O interstitial near the m-HfO₂(001)/a-SiO₂ interface (distance to interface 1 = 5.5 Å, in a-SiO₂, CN(O) = 1 at q = +2, CN(Si) = 2 at q = -2) was studied in HISS (remark: one site in one model; a metastable level in HSE06; the defect moves or rebonds away from this site; its depth differs with its charge; the same calculation in HSE06 missed its lab check), where its transition level above valence band of monoclinic HfO2 (+1/0) equals 2.14 eV.
The removal of one surface atom as LaF3(g) on rearranged form of fluorinated hexagonal La2O3(0001), with F, after adsorbing 5.0 HF per nm² (1.20 nm² cell) was studied in HSE06//r2SCAN+rVV10 (remark: not checked against measurements; a rebuilt layer, which a real surface needn't reach; an upper bound), where its removal energy (at the easiest site found, with any ligands taken from the surface) equals 4.08 eV.
Within HSE06 on r2SCAN geometries, an O atom (bonded to 3 Ga; 3.74 Å from the defect) at an O vacancy with two H 2.7 and 4.2 Å away (charge +2; as one H on metal and a hydroxyl; the missing O was bonded to 3 Ga; the metals nearest to the vacant site are Ga at 2.0 Å, Ga at 2.1 Å, Ga at 2.4 Å, Ga at 2.8 Å and Ga at 3.4 Å) in amorphous ternary oxide containing gallium and zinc in a mole ratio of 5 to 1 (remark: such values missed their lab check; a learned potential made the glass) is found to have a quadrupole coupling C_Q of ¹⁷O of 6.63 MHz.
Within LDA + Kubo-Greenwood on PBEsol geometries, amorphous Co65W35 (melt-quenched, begun with parallel moments, atoms at rest) (remark: the same calculation in PBEsol missed its lab check on glasses; not fully relaxed; a learned potential made the glass) is found to have a residual resistivity of one spin channel alone (spin parallel to the starting moments) of 230 μΩ cm and a residual resistivity of one spin channel alone (spin antiparallel to the starting moments) of 240 μΩ cm.
The vacancy–Si complex (V(As)–Si(As)) in zinc-blende GaAs (charge +1, spin 1/2, about Cs symmetry, nucleus: As with 4 Ga at 2.45 to 2.48 Å, 2.46 Å from the atom with the most spin, mean of 2 alike) was studied in DD-PBE0 on HSE06 geometries (remark: this charge is never the stable one; the isotropic part lacks core polarization), where its isotropic ⁷⁵As hyperfine coupling a equals 18.8 MHz and its axial ⁷⁵As hyperfine coupling b (A∥ = a + 2b) equals 12.7 MHz.
An N atom (in C6H18HfN3; bonded to 2 C and Hf, and to Ti of the surface; one of 2 alike) of reacted Hf(NMe2)4 (split into C6H18HfN3 (on O and Ti) and C2H6N (on Ti)) on clean rutile TiO₂(110) (coverage 0.87 × 10¹⁴ cm⁻²) was studied in r2SCAN ΔSCF on r2SCAN+rVV10 geometries (remark: not checked against measurements; other products may be lower), where its core-level N 1s binding-energy shift (relative to N bonded to 2 C and Hf in gaseous Hf(NMe2)4) equals 0.95 eV, its initial-state part of the N 1s shift (relative to N bonded to 2 C and Hf in gaseous Hf(NMe2)4) equals 2.43 eV and its final-state (screening) part of the N 1s shift (relative to N bonded to 2 C and Hf in gaseous Hf(NMe2)4) equals -1.48 eV.
Ru incorporated on the C sublattice (Ru(C)) in 4H-SiC (polytype 4H, C_k site, neutral charge state, directional average) was studied in HSE06 (partly with r2SCAN force constants) + T-matrix and Boltzmann transport (remark: the same calculation in r2SCAN missed its lab check; rough, as it's largely extrapolated to long waves; from a small supercell, whose images affect the defect strongly; rough, as it relaxed to another structure than r2SCAN's; that move may be an artifact of one k-point), where its lattice thermal conductivity at 300 K (1e21 defects/cm³) equals 48.9 W/(m K).
The etch step (*N)2(*NH)SiF + HF(g) + H2O(g) → (*N)(*NH)SiF2 + *NH + H2O(g) (HF breaking the Si-N back bond (to *N), with H2O as the proton's relay) on β-Si3N4(0001) with 6.0 NH2 and 6.0 NH per nm² (1.50 nm² cell) was studied in HSE06-D3(BJ)//r2SCAN+rVV10 (remark: r2SCAN+rVV10 missed its lab check on barriers; a barrierless path may exist; a higher saddle may lie on the way; the saddle covers only a later part of the step; the saddle covers only part of the step), where its reverse barrier (from the adsorbed products) equals 0.32 eV.
Al(N(CH3)2)3 adsorbed on Al/Ni-terminated NiAl(110) precovered with 2.4 dmap per nm² (1.64 nm² cell, dmap: 1-dimethylamino-2-propoxide) was studied in rev-vdW-DF2 (remark: this method missed its lab check on clean surfaces; the surface itself rearranges; the layer rearranges into a higher form than its reference, and a lower one may exist; the layer has a lower arrangement that the search missed), where its adsorption energy (negative if bound) equals -0.83 eV and its change in adsorption energy from the clean surface (positive if weaker) equals 1.74 eV.
Within LAK on r2SCAN+rVV10 geometries, tantalum-doped 2H-MoTe₂ (P63/mmc) at a doping level of 5.4×10²⁰ atoms/cm³ (4.17% Mo-site substitution) (bulk layered structure, periodically repeated neutral impurities, r2SCAN+rVV10 lattice of the pure host, spin-orbit coupling not included) (remark: not checked against measurements) is found to have an energy of the conduction valley at K relative to the band edge (undoped host) of 0.172 eV, a change on doping in the energy of the conduction valley at K relative to the band edge of 0.012 eV, a depth of the valence valley at K below the valence band edge (undoped host) of 0.025 eV and a change on doping in the depth of the valence valley at K below the valence band edge of -0.029 eV.
atomic N on the Si/Ti-terminated C54-TiSi2(131) surface (axes a < b < c, the most weakly bound atom of an adsorbed layer of 9.5 N atoms/nm² (7 per cell), with the others left on the surface, most stable site) was studied in rev-vdW-DF2 (remark: the layer reconstructs the surface, and other reconstructions may be lower), where its largest displacement of a host atom (in the cell, from all its N atoms together) equals 1.24 Å and its strain energy of the host lattice (in the cell, from all its N atoms together) equals 3.03 eV.
An F atom (in C4F4; bonded to C, and to Hf of the surface) of reacted hexafluorobutadiene (split into C4F4 (on Hf and O) and 2 × F (on Hf)) on bare, unpassivated (001) surface of the monoclinic polymorph of HfO₂ (coverage 0.95 × 10¹⁴ cm⁻²) was studied in r2SCAN ΔSCF on r2SCAN+rVV10 geometries (remark: its lab check passed, but had no case like this; the surface is metastable, as it has a lower form; other products may be lower), where its core-level F 1s binding energy (from the vacuum level of the adsorbate-free surface, calibrated to one measured line) equals 691.58 eV.
One triplet O2 molecule in amorphous-phase GeSe₂ (most stable site in a single supercell, center 3.32 Å from the nearest unperturbed host atom, shortest guest–host distance d(O–Se) = 3.17 Å) was studied in rev-vdW-DF2 on r2SCAN+rVV10 geometries (remark: not checked against measurements; a learned potential made the glass; the search can miss sites where the gas takes an electron or reacts), where its solution energy (from the free gas, negative if bound) equals -0.23 eV.
The Cl–Se complex (Clᵢ–Se(Si)) in c-Si (charge 0, spin 1/2, about Cs symmetry, nucleus: Se with 3 Si at 2.41 to 2.47 Å and 1 Cl at 2.69 Å, part of the defect, 2.46 Å from the atom with the most spin) was studied in r2SCAN on HSE06 geometries (remark: probably depends on the cell's size; sensitive to the k-mesh; the isotropic part lacks core polarization; in a test radical the isotropic part was over 25% off the all-electron value), where its isotropic ⁷⁷Se hyperfine coupling a equals 392 MHz and its axial ⁷⁷Se hyperfine coupling b (A∥ = a + 2b) equals 25.8 MHz.
Within rev-vdW-DF2, the cyclo[CCCHCH(O)CH] surface species on iridium (100) is found to have a shortest bond from adsorbate O to surface Ir of 2.20 Å, a shortest bond from adsorbate C to surface Ir of 2.06 Å, a O-C bond length within the adsorbate of 1.50 Å, a longest C-H bond length within the adsorbate of 1.10 Å and a longest C-C bond length within the adsorbate of 1.54 Å.
Within HISS, (V_N + H) near the interface of GaN(0001) with overlying HfO₂ (distance from interface 1 1.5 Å, within GaN, (0001) Ga-face in contact with HfO₂) (remark: one site in one model; includes a wider rearrangement of the stack; its depth differs with its charge; not checked against measurements) is found to have a binding energy (positive if bound) relative to a free H atom (charge 0 before and after) of 2.87 eV, a binding energy (positive if bound) relative to a free H atom (charge -1 before and after) of 2.02 eV and a binding energy (positive if bound) relative to a free H atom (charge -2 before and after) of 2.66 eV.